Calculated properties

We ran r2SCAN+rVV10 on Ba1 Pd1 Si1 Sr1 (R3m, No. 160) and found that its electrons per atom (filled shells, Ba 5p) is 6.0, its band centre from the Fermi level (filled shells, Ba 5p) is -14.05 eV, its electrons per atom (filled shells, Pd 4d) is 9.4, its band centre from the Fermi level (filled shells, Pd 4d) is -3.32 eV, its electrons per atom (filled shells, Si 3p) is 3.6 and its band centre from the Fermi level (filled shells, Si 3p) is -2.05 eV.